First-principles data

crystal & space group & functional & remark & highest spin moment of any atom [Bohr magnetons] \\
\hline
Li3CrMo2O6 & C2/m & r²SCAN & not the ground state; doubtful & 2.294 \\
TiWS2Te2 & P-6m2 & LDA & - & 0.003 \\